DFT results

boron(III) bromide (space group P6₃/m, #176) by BLYP (remark: doubtful: it relaxed to a cell whose proportions differ from the given one's by over 8%) -> DOS within ~0.2 eV of EF 0.508 states/eV per atom
lithium gold antimonide (Li₂AuSb) (space group F4̄3m, #216), at the lattice parameters of Li₂AgSb by r²SCAN+D4 -> DOS within ~0.2 eV of EF 0.053 states/eV per atom
copper nickel lead sulfide (Cu₂NiPbS₄) (space group I4̄, #82), +0.8% [001] uniaxial strain by DFT (PBEsol) -> DOS within ~0.2 eV of EF 0.691 states/eV per atom
CdO (space group Fm-3m), at 6 GPa by DFT (PBE) (remark: doubtful) -> DOS within ~0.2 eV of EF 0.039 states/eV per atom
InGa₂As₂Bi (space group P3m1, #156), at the lattice parameters of InGa₂As₂Sb by PBEsol+D3(BJ) -> DOS within ~0.2 eV of EF 0.159 states/eV per atom
rocksalt tin monoarsenide by DFT (PBEsol) (remark: doubtful) -> DOS within ~0.2 eV of EF 0.348 states/eV per atom
Ba2SiVS6 (space group P-3m1), on the lattice of Ba2TiVS6 by DFT (PBEsol) -> DOS within ~0.2 eV of EF 0.378 states/eV per atom
RuBC (space group P6̄m2, #187) by DFT (PBEsol) (remark: not the ground state) -> DOS within ~0.2 eV of EF 0.859 states/eV per atom, spin polarization around the Fermi energy -2.45 %, max. atomic spin moment ms 0.544 Bohr magnetons
Ti4H5 (space group P-42m), +3% biaxial strain in the (001) plane by SCAN -> DOS within ~0.2 eV of EF 0.567 states/eV per atom
tungsten rhodium carbide (W₂Rh₂C) (space group R3̄m, #166) by DFT (PBEsol) -> DOS within ~0.2 eV of EF 0.782 states/eV per atom
bismuth cadmium oxide (Bi₂CdO₄) (space group I4/mmm, #139), 4 GPa by DFT-LDA -> DOS within ~0.2 eV of EF 0.068 states/eV per atom
Ga2Al2PSb3 (space group R3m) by DFT (PBEsol) -> DOS within ~0.2 eV of EF 0.044 states/eV per atom
PtNiGeSi (space group Pmn2₁, #31) by DFT-LDA -> DOS within ~0.2 eV of EF 0.283 states/eV per atom
intermetallic NbCrMo (space group P3m1, #156), at the lattice parameters of NbWMo by r2SCAN meta-GGA -> DOS within ~0.2 eV of EF 0.624 states/eV per atom, average electron speed at the Fermi level 5.875 10⁵ m/s
breithauptite (NiSb) (space group P63/mmc) by LDA (VWN) -> DOS within ~0.2 eV of EF 0.551 states/eV per atom, average electron speed at the Fermi level 5.956 10⁵ m/s
YCu (space group Pm-3m), at 1 GPa by SCAN -> DOS within ~0.2 eV of EF 0.537 states/eV per atom, average electron speed at the Fermi level 6.430 10⁵ m/s
Mn₂VSbTe₅, sheet by DFT (PBE) -> DOS within ~0.2 eV of EF 0.630 states/eV per atom, spin polarization around the Fermi energy 56.53 %, max. atomic spin moment ms 3.966 Bohr magnetons
intermetallic Hf₂Pd (space group I4/mmm, #139) by DFT-LDA -> DOS within ~0.2 eV of EF 0.645 states/eV per atom, average electron speed at the Fermi level 4.561 10⁵ m/s
CsCl-type CuZr by LAK -> DOS within ~0.2 eV of EF 1.563 states/eV per atom, average electron speed at the Fermi level 2.494 10⁵ m/s
MoTaSTe₃ (space group P3m1, #156), at the lattice parameters of MoVSTe₃ by r²SCAN+rVV10 -> DOS within ~0.2 eV of EF 0.590 states/eV per atom
chromium vanadium sulfide (CrVS₄) (space group P6̄m2, #187), -0.75% (0001) biaxial strain by LDA (VWN) -> DOS within ~0.2 eV of EF 0.492 states/eV per atom, max. atomic spin moment ms 0.000 Bohr magnetons
SbBN₂ (space group Pmma, #51) by optB86b-vdW -> DOS within ~0.2 eV of EF 0.472 states/eV per atom
manganese cobalt copper antimonide (Mn₂CoCuSb₂) (space group P4̄m2, #115), +3% equibiaxial strain in (100), other strain components zero by DFT (PBEsol) -> DOS within ~0.2 eV of EF 0.308 states/eV per atom, spin polarization around the Fermi energy 88.78 %, max. atomic spin moment ms 3.670 Bohr magnetons, strain energy 22.24 meV per atom, mean in-plane stress σ∥ (positive = tensile) 6.683 GPa
Al₃In₂N₃Sb₂ (space group Cm, #8) by DFT (PBEsol) -> DOS within ~0.2 eV of EF 0.257 states/eV per atom